Calculations on Sc-substituted wurtzite GaN (16.7% of all cation sites) with neighboring c-plane cation layers filled one by one (unstrained Ga₄₀Sc₈N₄₈ supercell) with r²SCAN+rVV10 (remark: this method missed its lab check) yield an ε∞ (E ⊥ c) of 5.65 and an optical dielectric constant along the c-axis of 5.69.
With r2SCAN, we obtain for (Li, Al)-codoped w-ZnO with Li on 4.17% and Al on 4.17% of cation sites (cell and ions relaxed to zero stress, single Zn₄₄Li₂Al₂O₄₈ SQS cell) (remark: the same calculation in r2SCAN+rVV10 missed its lab check) an ε∞ (E ⊥ c) of 4.12 and an optical dielectric constant along the c-axis of 4.19.
Calculations on wurtzite ZnO with Be on 4.17% of the cation sites (stress-free, one quasi-random Zn46Be2O48 cell) with PBEsol (remark: the same calculation in r2SCAN+rVV10 missed its lab check) yield an ε∞ (E ⊥ c) of 5.03 and an optical dielectric constant along the c-axis of 5.10.
With r²SCAN+rVV10, we obtain for wurtzite AlN alloyed with In at 8.33% of cation sites, where In-containing and In-free basal cation planes alternate (unstrained Al₄₄In₄N₄₈ supercell) (remark: this method missed its lab check) an ε∞ (E ⊥ c) of 4.38 and an optical dielectric constant along the c-axis of 4.58.
With r2SCAN, we obtain for (Li, Sc)-codoped w-ZnO with Li on 16.7% and Sc on 16.7% of cation sites (cell and ions relaxed to zero stress, single Zn₃₂Li₈Sc₈O₄₈ SQS cell) (remark: the same calculation in r2SCAN+rVV10 missed its lab check) an ε∞ (E ⊥ c) of 3.90 and an optical dielectric constant along the c-axis of 3.95.
With r2SCAN, we obtain for wurtzite AlN containing 4.17 at.% yttrium relative to total cations (cell and ions relaxed to zero stress, single Al₄₆Y₂N₄₈ SQS cell) (remark: the same calculation in r2SCAN+rVV10 missed its lab check) an ε∞ (E ⊥ c) of 4.32 and an optical dielectric constant along the c-axis of 4.49.
Calculations on (Be, Hf)-codoped w-AlN with Be on 16.7% and Hf on 16.7% of cation sites (cell and ions relaxed to zero stress, single Al₃₂Be₈Hf₈N₄₈ SQS cell) with PBEsol (remark: the same calculation in r2SCAN+rVV10 missed its lab check) yield an ε∞ (E ⊥ c) of 5.34 and an optical dielectric constant along the c-axis of 5.63.
Calculations on (Zn, Zr)-codoped w-Al₀.₇₅Sc₀.₂₅N with Zn on 2.08% and Zr on 2.08% of cation sites (cell and ions relaxed to zero stress, single Al₃₄Sc₁₂ZrZnN₄₈ SQS cell) with r²SCAN+rVV10 (remark: this method missed its lab check) yield an ε∞ (E ⊥ c) of 4.91 and an optical dielectric constant along the c-axis of 5.12.
With LDA, we obtain for wurtzite GaN with Sr on 8.33% of the cation sites and Si on 8.33% of the cation sites (stress-free, one quasi-random Ga40Sr4Si4N48 cell) (remark: the same calculation in r2SCAN+rVV10 missed its lab check) an ε∞ (E ⊥ c) of 5.85 and an optical dielectric constant along the c-axis of 6.04.
Calculations on wurtzite Al0.75Sc0.25N with Ga on 8.33% of the cation sites ((0001) film at 0% biaxial strain, one quasi-random Al32Sc12Ga4N48 cell) with r2SCAN (remark: the same calculation in r2SCAN+rVV10 missed its lab check) yield an ε∞ (E ⊥ c) of 4.86 and an optical dielectric constant along the c-axis of 5.07.
With PBEsol, we obtain for wurtzite GaN with Y on 4.17% of the cation sites (stress-free, one quasi-random Ga46Y2N48 cell) (remark: the same calculation in r2SCAN+rVV10 missed its lab check) an ε∞ (E ⊥ c) of 5.97 and an optical dielectric constant along the c-axis of 6.14.
With LDA, we obtain for wurtzite Al₀.₇₅Sc₀.₂₅N containing 16.7 at.% yttrium relative to total cations ((0001) film, εxx = εyy = +2%, single SQS cell (Al₂₈Sc₁₂Y₈N₄₈)) (remark: the same calculation in r2SCAN+rVV10 missed its lab check) an ε∞ (E ⊥ c) of 5.74 and an optical dielectric constant along the c-axis of 6.04.